First-principles data

crystal; space group; case; method; cell volume per atom [Å³ per atom]
orthorhombic PbNiMg; #62; spin-paired calculation; DFT (r2SCAN); 20
Li4B3N3Se2; R32; -; DFT (r2SCAN); 15